Within r²SCAN+U, NiMnF6 (R-3) (at 300 K) is found to have an a-axis lattice thermal conductivity of a single 100 nm grain of 5.9 W/(m K), a b-axis lattice thermal conductivity of a single 100 nm grain of 5.9 W/(m K) and a κ_L ∥ c (within one 100 nm grain) of 8.0 W/(m K).
Within r²SCAN+SOC, mobile holes (h⁺) in rhombohedral BaZnC2O6 (R-3) (remark: The holes are so heavy that they may hop rather than move in bands, which the calculation assumes) is found to have a S at carrier concentration 1e+18 cm⁻³ and T = 600 K of 885 μV K⁻¹, a S at carrier concentration 1e+19 cm⁻³ and T = 600 K of 687 μV K⁻¹, a S at carrier concentration 1e+20 cm⁻³ and T = 600 K of 489 μV K⁻¹ and a S at carrier concentration 1e+21 cm⁻³ and T = 600 K of 289 μV K⁻¹.
Within r²SCAN, tetragonal Nd4Si2O7Se3 (I41/amd) (at 600 kelvin) is found to have a phonon frequency at 50% of cumulative κ_lat (grain size 100 nm) of 54 cm⁻¹ and a phonon frequency at 90% of cumulative κ_lat (grain size 100 nm) of 256 cm⁻¹.
hexagonal ordered W0.25Mo0.75S2 (P-6m2) was studied in r²SCAN, where its VBM shift per unit temperature at 300 K excluding lattice expansion equals -0.01 meV/K, its fixed-lattice zero-point renormalisation of the valence band edge equals 1 meV and its VBM renormalization at 300 K without thermal expansion equals 0.00 meV.
The XPS O 1s signal of triclinic ordered Hf0.5Zr0.5O2 (P-1) was studied in HSE, where its binding energy relative to the valence band maximum equals 526.60 eV.
Within r²SCAN+rVV10, InSb3F18 (P-3c1) is found to have an In c-axis RMS displacement at 298 K of 0.094 Å, an rms vibrational amplitude of indium in a direction perpendicular to c at 298 K of 0.113 Å, a Sb c-axis RMS displacement at 298 K of 0.106 Å, an rms vibrational amplitude of antimony in a direction perpendicular to c at 298 K of 0.108 Å, a F c-axis RMS displacement at 298 K of 0.140 Å and an rms vibrational amplitude of fluorine in a direction perpendicular to c at 298 K of 0.142 Å.
Ca3(BO3)P (P63/mmc) was studied in r²SCAN, where its average phonon frequency of the Ca atoms equals 197 cm⁻¹, its average phonon frequency of the B atoms equals 918 cm⁻¹, its average phonon frequency of the P atoms equals 193 cm⁻¹ and its average phonon frequency of the O atoms equals 475 cm⁻¹.
monoclinic C3H9Cl3GaOP (Cc) was studied in r²SCAN+rVV10 and r²SCAN, where its longitudinal e_max equals 0.21 C m⁻² and its magnitude of the piezoelectric charge constant under hydrostatic pressure equals 9.1 pC/N.
Within r²SCAN, tetragonal Au2Y (I4/mmm) is found to have a highest phonon energy ħω_max of 24 meV.
Within r²SCAN, rhombohedral Pb3Li8 (R-3m) is found to have a T_c (μ* = 0.10) of 0.00 K and a T_c (μ* = 0.16) of 0.00 K.
CaLaGa3S7 (P21) was studied in r²SCAN, where its mean on-site force constant Φ_ii of Ca equals 53 N/m, its mean on-site force constant Φ_ii of La equals 97 N/m, its mean on-site force constant Φ_ii of Ga equals 201 N/m and its mean on-site force constant Φ_ii of S equals 135 N/m.
Mobile holes (h⁺) in trigonal W2InRbO8 (P-3m1) was studied in HSE06+SOC, where its S at carrier concentration 1e+18 cm⁻³ and T = 300 K equals 764 μV K⁻¹, its S at carrier concentration 1e+19 cm⁻³ and T = 300 K equals 565 μV K⁻¹, its S at carrier concentration 1e+20 cm⁻³ and T = 300 K equals 367 μV K⁻¹ and its S at carrier concentration 1e+21 cm⁻³ and T = 300 K equals 172 μV K⁻¹.
tetragonal ordered Mg0.4Cd0.2Zn0.4S (I-4m2) was studied in r²SCAN (remark: signs depend on the cell's orientation), where its second-harmonic generation coefficient d31 equals -5.91 pm/V.
monoclinic ZrMnCa2O6 (P21/c) (at 600 kelvin) was studied in r²SCAN+U, where its median heat-carrier MFP equals 15 nm, its median group velocity of heat-carrying phonons equals 3.9 km s⁻¹ and its median relaxation time τ of the heat carriers equals 3.2 ps.
RaGaSiH (P3m1) was studied in r²SCAN, where its VBM shift per unit temperature at 300 K excluding lattice expansion equals 0.15 meV/K, its fixed-lattice zero-point renormalisation of the valence band edge equals 38 meV and its VBM renormalization at 300 K without thermal expansion equals 67 meV.
Within r²SCAN and r²SCAN+rVV10, monoclinic Sn3SrS4 (Pm) is found to have a maximum polar LO phonon wavenumber of 313 cm⁻¹.